alpha-Al2O3 (R-3c, No. 167), As-on-Al substitution, charge +1, spin 1/2, about C3 symmetry, nucleus: Al with 6 O at 1.83 to 2.02 Å, 2.73 Å from the atom with the most spin | DD-PBE0 on HSE06 geometries (remark: this charge is never the stable one; the isotropic part lacks core polarization) | isotropic hyperfine parameter a for ²⁷Al -2.75 MHz | b(²⁷Al) = (A_∥ − A_iso)/2 0.55 MHz
wurtzite AlN (P63mc), C on N's site, charge 0, spin 1/2, about Cs symmetry, nucleus: Al with 4 N at 1.89 to 1.91 Å, 2.98 Å from the atom with the most spin | r²SCAN on HSE06 geometries (remark: the isotropic part lacks core polarization) | isotropic hyperfine parameter a for ²⁷Al 4.29 MHz | b(²⁷Al) = (A_∥ − A_iso)/2 0.33 MHz